Computed values

compound	symmetry	system	theory	remark	result
Mn₃SeO₆	R3, rhombohedral	-	PET-OMat-S (machine-learned potential)	-	single-crystal elastic constant C44 44.18 GPa; isotropic Poisson ratio (VRH) 0.271; longitudinal sound velocity vl (polycrystalline) 5.745 km/s; S-wave velocity of the polycrystalline material 3.221 km/s; θD from the mean sound velocity 469.6 K
CuCl	P4/nmm	-	PBE	doubtful: it includes the strain energy of another functional's geometry	energy difference ΔE vs. the rock salt (B1) structure -142.5 meV per atom
SnRuSr₂O₆	Fm3̄m, cubic	-	PBE	-	lattice parameter along the a axis 8.090 angstrom; density 6.159 g/cm^3; mean distance to the closest neighbouring atom 2.175 angstrom
Al₅Co₂	P6₃/mmc, hexagonal	+2.4% (0001) biaxial strain, out-of-plane dimension fixed	PBE	-	density of electronic states g(E) within roughly 0.4 eV on either side of the Fermi level 0.304 states/eV per atom